According to r²SCAN+rVV10, a free-standing HfO₂ slab (parent phase: polar orthorhombic Pca21, orientation: (111), cation layers: 10) (polar along c, each face carrying 4 H₂O per 45 Å² cell, with 1 H⁺ fewer on the positive face and 1 more on the negative face) (remark: not checked against measurements) has a surface energy (mean of both faces, relative to the crystal and free H2O at 0 K) of -0.29 J/m², an energy relative to the bulk monoclinic (P21/c) phase and free H2O at 0 K of 3.8 meV per cation, an energy of the crystal that it was cut from relative to the bulk monoclinic (P21/c) phase of 44.8 meV per cation and an energy change from the bare film (per cell, taking up H2O, negative if favorable) of -12.621 eV.
At the r²SCAN level, a Ga atom (bonded to 4 O; 3.55 Å from the defect) at an O vacancy (charge 0; the missing O was bonded to 1 In, 2 Ga and 1 Zn; nearest metals In at 1.6 Å, Ga at 1.6 Å, Ga at 2.7 Å, Zn at 3.1 Å and Ga at 3.2 Å) in a-In–Ga–Zn–O with cation ratio In:Ga:Zn = 3:2:1 (remark: such values missed their lab check; a learned potential made the glass; the structure isn't a minimum in HSE06) shows a quadrupole coupling C_Q of ⁷¹Ga of 8.4 MHz and a field-gradient asymmetry η of 0.59.
At the r²SCAN level, an In atom (bonded to 5 O; 3.15 Å from the defect) at an O vacancy holding one H (charge +1; as H on metal; the missing O was bonded to 3 In; nearest metals In at 2.1 Å, In at 2.3 Å, In at 2.5 Å, In at 3.1 Å and In at 3.2 Å) in amorphous In-Ga-Zn oxide (In:Ga:Zn = 4:1:1) (remark: not checked against measurements; a learned potential made the glass; without the cell's charged background, about 0.2 eV higher per unit of positive charge; with the core hole its sign may differ) shows an initial-state In 1s binding-energy shift (relative to its element's mean in the defect-free film) of 0.00 eV and an initial-state In 1s binding-energy shift (relative to the same atom without the defect) of 0.19 eV.
According to r²SCAN+rVV10, the band of the bend of SiH bonded to three Si (4 modes per cell) beside the reacting site before the step Ga(CH3)3(g) → Ga(CH3)2* + CH3* (at two bonded surface atoms (bare Si and bare Si)) on otherwise hydrogen-covered silicon (110) face (computational cell 1.3 nm² in area) has a harmonic wavenumber of the band's lowest mode of 589 cm-1 and a harmonic wavenumber of the band's highest mode of 649 cm-1.
At the CCSD(T)//ωB97X-D3(BJ) level, the gas-phase protolysis WOCl4 + HN(CH3)2 → WO(N(CH3)2)Cl3 + HCl (remark: the same calculation in ωB97M-V missed its lab check on activation energies; its basis overbinds saddles with such heavy atoms, so the barrier is probably too low) shows an activation enthalpy at 298 K (from separated reactants, singlet path) of 14.8 kJ/mol.
At the PBEsol level, Ba on In's site in bixbyite In2O3 (Ia-3) (S6-symmetric In site, charge -1) (remark: rough, as an atom is too loosely held to be harmonic) shows a stretching force constant between Ba and O (the 3 nearest O) of 4.3 eV/Å² and a stretching force constant between Ba and O (the 4th to 6th nearest O) of 2.4 eV/Å².
At the PBEsol level, the band of the rock of CH2 bonded to O and Ru (mixed with the twist of CH2 bonded to O and Ru; one mode per cell) at the reacting site after the step OMe* → H2C=O* + H* (earlier: OMe is adsorbed alone) on bare Ru(0001) (1.0 nm² cell) (remark: such values missed their lab check in r2SCAN+rVV10; the product may have lower forms) shows a harmonic wavenumber of 600 cm-1.
According to RPBE, N on Se's site next to P on Se's site in 2H-WSe2 (P63/mmc) (2H polytype, at the measured lattice, charge 0, C1 symmetry, local vibrational mode: the 3rd highest of 7) has a harmonic wavenumber of 550 cm-1.
According to r²SCAN, antipolar orthorhombic (Pbca) Hf₀.₇₅Zr₀.₂₅O₂ doped with 6.25 cat.% Sr, charge-compensated by oxygen vacancies on 3.12% of the O sites (stress-free, Hf₂₃Zr₇Sr₂O₆₂ SQS supercell, one configuration) (remark: not checked against measurements) has an energy relative to the polar Pca21 phase of -24.5 meV per formula unit.
According to r²SCAN with half a core hole, an O atom (of a hydroxyl; neighbours Ga at 1.92 Å (which has 5 O), In at 2.10 Å (5 O); H at 0.971 Å; 0.97 Å from the defect) at interstitial H (charge +1; as a hydroxyl; nearest metals Ga at 2.4 Å, In at 2.6 Å, Ga at 3.1 Å, Ga at 3.2 Å and In at 3.2 Å) in amorphous indium gallium oxide with an atomic In:Ga ratio of 1:2 (spectrum broadened by 1 eV, photon energies calibrated using the experimental ZnO peak) (remark: such values missed their lab check; a learned potential made the glass; includes a lasting rearrangement of the glass) has an onset of the O K-edge absorption (where the cross-section reaches 0.25 Mb) of 533.33 eV, a centroid of the O K-edge absorption (over 528 to 548 eV) of 540.03 eV, a peak energy of the O K-edge absorption (1st of 2 peaks) of 538.5 eV and a peak energy of the O K-edge absorption (2nd of 2 peaks) of 545.5 eV.
At the r²SCAN+rVV10 level, the etch step *AlF + *O + HF(g) + HF(g) → *AlF-F + *O-H + HF(g) (HF splitting its H-F bond over AlF and O, with a second HF as the proton's relay) on amorphous Al₂O₃ surface with 7.2 fluorine atoms per square nanometer (at a site with one Al, initially bonded to F at 1.78 Å and to O at 1.80, 1.88, 1.88 and 1.88 Å, 1.11 nm² cell) (remark: one patch of a glass that a learned potential made; one site of one small amorphous model; the surface is metastable, as it has a lower form) shows a highest occupied level of the slab (after the step, with any gaseous product gone, relative to vacuum) of -9.00 eV, a lowest unoccupied level of the slab (after the step, with any gaseous product gone, relative to vacuum) of -4.31 eV and a change in the cell's outward dipole (after the step, with any gaseous product gone, from the surface before the step) of -0.24 e Å.
At the rev-vdW-DF2 level, the reaction HI* → H* + I* on Ru/Si-terminated CsCl-type RuSi(110) precovered with 5.1 I per nm² (slab area 0.97 × 10⁻¹⁴ cm² per cell) (remark: this method missed its lab check on clean surfaces' barriers; any barrier to entering the layer is left out) shows an energy of the transition state relative to the gas-phase reactant of -0.26 eV.
At the PBEsol on HSE06 geometries level, Bi on Ge's site next to P on Ge's site in diamond-cubic Ge (Fd-3m) (at the measured lattice, charge +1, spin 1/2, about Cs symmetry, nucleus: Ge with 3 Ge at 2.42 to 2.44 Å and 1 Bi at 2.70 Å, 4.52 Å from the atom with the most spin, mean of 2 alike) (remark: this charge is never the stable one) shows a net spin on the atom (in its Voronoi cell) of 0.065 electrons.
At the DD-PBE0 on HSE06 geometries level, a Ca atom occupying a Ga lattice site neighboring a Be atom occupying a Ga lattice site in wurtzite GaN (P6₃mc) (charge -1, spin 1/2, about C1 symmetry, nucleus: Ga with 4 N at 1.94 to 1.96 Å, 4.46 Å from the atom with the most spin) shows a net spin on the atom (in its Voronoi cell) of 0.011 electrons.
According to collision-limit rate theory on ωB97M-V//ωB97X-D3(BJ), the gas-phase conversion of TaH₃Br₂ to TaH₄Br via protonolysis by H₂ with release of HBr (remark: this method missed its lab check on rates; no saddle was found, and the real rate may be far lower) has a log10 of an upper bound on the reaction probability per collision (100 °C, high-pressure limit) of -25.3, a log10 of an upper bound on the reaction probability per collision (200 °C, high-pressure limit) of -19.8, a log10 of an upper bound on the reaction probability per collision (300 °C, high-pressure limit) of -16.2 and a log10 of an upper bound on the reaction probability per collision (400 °C, high-pressure limit) of -13.7.
At the transition-state theory with Eckart tunneling on PBE0-D3(BJ)//ωB97X-D3(BJ) level, the gas-phase silylation Rh(MeCp)(chd) + SiH4 → Rh(SiH3)(chd) + MeCpH (MeCpH: 1-methylcyclopentadiene, chd: 1,3-cyclohexadiene) (remark: not checked against measurements; part of the path wasn't followed, so the barrier may be higher; a far lower saddle may exist; another path may be far faster) shows a log10 of the rate constant in cm³ molecule⁻¹ s⁻¹ (100 °C, high-pressure limit) of -32.7, a log10 of the rate constant in cm³ molecule⁻¹ s⁻¹ (200 °C, high-pressure limit) of -27.0, a log10 of the rate constant in cm³ molecule⁻¹ s⁻¹ (300 °C, high-pressure limit) of -23.5 and a log10 of the rate constant in cm³ molecule⁻¹ s⁻¹ (400 °C, high-pressure limit) of -21.6.